Task: estimate the PBE0-D3(BJ)//ωB97X-D3(BJ) result for the reactant complex of the gas-phase reaction Hf(CH3CH(CH3)O)4 + SiH3OH → Hf(CH3CH(CH3)O)3(OSiH3) + CH3CH(CH3)OH (singlet; second reactant: a molecular model of a lone silanol, in its smallest model; surface modeled: silica) (remark: not checked against measurements).
Answer: enthalpy at 298 K relative to the separated reactants -62.0 kJ/mol

Task: estimate the PW6B95-D3(BJ)//ωB97X-D3(BJ) result for the product complex of the gas-phase reaction Si(CH3)3(N(CH3)2) + HOSiH2OSiH2OH → Si(CH3)3(OSiH2OSiH2OH) + HN(CH3)2 (singlet; second reactant: a molecular model of a pair of neighbouring silanols; surface modeled: silica) (remark: not checked against measurements).
Answer: enthalpy at 298 K relative to the separated reactants -127.5 kJ/mol